{"formula": "SrNi2(AsO4)2", "sg": "R-3", "xc": "r2SCAN+U", "energy of formation [eV/atom]": -1.81}
{"formula": "Zr5CuSb3", "sg": "P63/mcm", "xc": "DFT (r2SCAN)", "energy of formation [eV/atom]": -0.78}